Computed values

At the hybrid DFT (HSE06) level, tetragonal MoLa2O6 (space group I-42m, tetragonal) shows a clamped-ion dielectric permittivity ε(∞) of 3.64, a frequency of the softest optical mode at the Brillouin-zone center of 56 cm⁻¹ and a wavenumber of the highest vibrational mode at the Brillouin zone center with TO–LO splitting of 992 cm⁻¹.